amorphous ternary oxide containing indium and zinc in a mole ratio of 2 to 1, In atom (bonded to 5 O; to 4 O without the defect; 3.17 Å from the defect) at an O vacancy (charge +2; the missing O was bonded to 2 In and 1 Zn; nearest metals In at 2.1 Å, Zn at 2.4 Å, In at 3.0 Å, Zn at 3.0 Å and In at 3.2 Å) by HSE06 on r²SCAN geometries (remark: such values missed their lab check, which had only other elements; a learned potential made the glass; includes a lasting rearrangement of the glass) => indium-115 quadrupolar coupling C_Q -296 MHz
amorphous InGaZnO4 (cooled at 3 K/ps), In atom (neighbours O at 2.19, 2.20, 2.20, 2.29 and 2.63 Å; H at 1.76 Å; nearest metal Zn at 3.03 Å; 1.76 Å from the defect) at an O vacancy holding two H (charge 0; as two H on metals; the missing O was bonded to 2 In and 2 Zn; nearest metals In at 2.0 Å, Zn at 2.0 Å, Zn at 2.2 Å, In at 2.7 Å and Ga at 3.3 Å) by LAK on r²SCAN geometries (remark: such values missed their lab check, which had only other elements; a learned potential made the glass) => indium-115 quadrupolar coupling C_Q -327 MHz, asymmetry parameter of the nuclear quadrupole interaction 0.38
In-Ga-Zn oxide (amorphous, 1:2:1 metal atomic ratio), In atom (bonded to 5 O and 1 H; to 5 O without the defect; 2.08 Å from the defect) at interstitial H (charge -1; as H on metal; nearest metals Ga at 1.6 Å, In at 2.1 Å, Zn at 2.9 Å, Zn at 3.4 Å and Zn at 3.4 Å) by r²SCAN (remark: such values missed their lab check, which had only other elements; a learned potential made the glass; usually not the lowest form at this charge; includes a lasting rearrangement of the glass) => indium-115 quadrupolar coupling C_Q -315 MHz, asymmetry parameter of the nuclear quadrupole interaction 0.06
amorphous ternary oxide containing indium and gallium in a mole ratio of 2 to 1, In atom (bonded to 6 O at 2.09 to 2.34 Å), defect-free, quenched sample 7 by r²SCAN with semicore states (remark: such values missed their lab check, which had only other elements; a learned potential made the glass) => indium-115 quadrupolar coupling C_Q -205 MHz
In-Ga-Zn oxide (amorphous, 3:1:2 metal atomic ratio), In atom (bonded to 5 O and 1 H; to 6 O without the defect; 2.14 Å from the defect) at an O vacancy holding two H (charge 0; as two H on metals; the missing O was bonded to 4 In; nearest metals In at 2.1 Å, In at 2.2 Å, In at 2.5 Å, In at 2.5 Å and Ga at 3.6 Å) by r²SCAN (remark: such values missed their lab check, which had only other elements; a learned potential made the glass) => indium-115 quadrupolar coupling C_Q 173 MHz, asymmetry parameter of the nuclear quadrupole interaction 0.55
amorphous In-Ga-Zn oxide (In:Ga:Zn = 2:1:1), In atom (bonded to 5 O; 3.48 Å from the defect) at an O vacancy (charge +2; the missing O was bonded to 2 In, 1 Ga and 1 Zn; nearest metals In at 2.1 Å, Ga at 2.4 Å, In at 2.7 Å, Zn at 2.7 Å and In at 3.5 Å) by LAK on r²SCAN geometries (remark: such values missed their lab check, which had only other elements; a learned potential made the glass) => indium-115 quadrupolar coupling C_Q -313 MHz
In-Ga-Zn oxide (amorphous, 2:3:1 metal atomic ratio), In atom (bonded to 5 O; 3.89 Å from the defect) at an O vacancy (charge 0; the missing O was bonded to 2 Ga and 1 Zn; nearest metals Ga at 1.6 Å, Ga at 1.7 Å, Zn at 2.7 Å, Ga at 3.4 Å and Zn at 3.5 Å) by HSE06 on r²SCAN geometries (remark: such values missed their lab check, which had only other elements; a learned potential made the glass; the sign means little, as η is near 1) => indium-115 quadrupolar coupling C_Q 118 MHz
In-Ga-Zn oxide (amorphous, 1:3:6 metal atomic ratio), In atom (bonded to 5 O; 3.40 Å from the defect) at interstitial H (charge +1; as a hydroxyl; nearest metals Zn at 2.3 Å, Ga at 2.5 Å, Ga at 2.6 Å, Zn at 2.7 Å and Ga at 3.1 Å) by HSE06 on r²SCAN geometries (remark: such values missed their lab check, which had only other elements; a learned potential made the glass) => indium-115 quadrupolar coupling C_Q 168 MHz
In-Ga-Zn oxide (amorphous, 3:1:1 metal atomic ratio), In atom (neighbours O at 2.16, 2.22, 2.29, 2.30 and 2.36 Å; H at 1.80 Å; nearest metal In at 3.29 Å; 1.8 Å from the defect) at interstitial H (charge -1; as H on metal; nearest metals In at 1.8 Å, In at 2.2 Å, In at 2.8 Å, Ga at 3.6 Å and In at 3.6 Å) by HSE06 on r²SCAN geometries (remark: such values missed their lab check, which had only other elements; a learned potential made the glass; the structure isn't a minimum in HSE06; usually not the lowest form at this charge; includes a lasting rearrangement of the glass) => indium-115 quadrupolar coupling C_Q -338 MHz, asymmetry parameter of the nuclear quadrupole interaction 0.55
non-crystalline In₂O₃, In atom (bonded to 5 O; 2.68 Å from the defect) at interstitial H (charge +1; as a hydroxyl; nearest metals In at 2.6 Å, In at 2.7 Å, In at 2.8 Å, In at 2.9 Å and In at 2.9 Å) by r²SCAN (remark: such values missed their lab check, which had only other elements; a learned potential made the glass) => indium-115 quadrupolar coupling C_Q -120 MHz, asymmetry parameter of the nuclear quadrupole interaction 0.16
amorphous ternary oxide containing indium and gallium in a mole ratio of 1 to 2, In atom (bonded to 6 O; to 5 O without the defect; 2.55 Å from the defect) at interstitial H (charge +1; as a hydroxyl; nearest metals Ga at 2.3 Å, In at 2.6 Å, In at 2.6 Å, Ga at 2.7 Å and Ga at 2.7 Å) by r²SCAN (remark: such values missed their lab check, which had only other elements; a learned potential made the glass; the sign means little, as η is near 1) => indium-115 quadrupolar coupling C_Q -235 MHz, asymmetry parameter of the nuclear quadrupole interaction 0.98
amorphous In-Ga-Zn oxide (In:Ga:Zn = 3:2:1), In atom (bonded to 5 O at 2.05 to 2.18 Å), defect-free, quenched sample 6 by LAK on r²SCAN geometries (remark: such values missed their lab check, which had only other elements; a learned potential made the glass) => indium-115 quadrupolar coupling C_Q 144 MHz
In-Ga-Zn oxide (amorphous, 10:1:1 metal atomic ratio), In atom (neighbours O at 2.08, 2.10, 2.16 and 2.17 Å; H at 1.89 Å; nearest metal Ga at 3.22 Å; 1.89 Å from the defect) at two interstitial H from a split H2 (charge 0; as one H on metal and a hydroxyl; the metals nearest to either H are In at 1.9 Å, In at 2.0 Å, In at 2.5 Å, In at 2.6 Å and In at 2.7 Å) by r²SCAN (remark: such values missed their lab check, which had only other elements; a learned potential made the glass; the sign means little, as η is near 1) => indium-115 quadrupolar coupling C_Q 206 MHz, asymmetry parameter of the nuclear quadrupole interaction 0.94
In-Ga-Zn oxide (amorphous, 2:1:3 metal atomic ratio), In atom (bonded to 5 O at 2.09 to 2.25 Å), defect-free, quenched sample 4 by LAK on r²SCAN geometries (remark: such values missed their lab check, which had only other elements; a learned potential made the glass; the sign means little, as η is near 1) => indium-115 quadrupolar coupling C_Q 157 MHz
amorphous ternary oxide containing indium and zinc in a mole ratio of 5 to 1, In atom (bonded to 6 O; 3.84 Å from the defect) at an O vacancy (charge +2; the missing O was bonded to 2 In and 2 Zn; nearest metals Zn at 2.3 Å, In at 2.4 Å, In at 2.4 Å, Zn at 2.7 Å and In at 3.8 Å) by HSE06 on r²SCAN geometries (remark: such values missed their lab check, which had only other elements; a learned potential made the glass) => indium-115 quadrupolar coupling C_Q 188 MHz
amorphous ternary oxide containing indium and zinc in a mole ratio of 1 to 5, In atom (bonded to 6 O; 3.91 Å from the defect) at an O vacancy (charge +2; the missing O was bonded to 4 Zn; nearest metals Zn at 1.9 Å, Zn at 2.0 Å, Zn at 2.1 Å, Zn at 2.9 Å and Zn at 3.3 Å) by HSE06 on r²SCAN geometries (remark: such values missed their lab check, which had only other elements; a learned potential made the glass; the sign means little, as η is near 1) => indium-115 quadrupolar coupling C_Q -106 MHz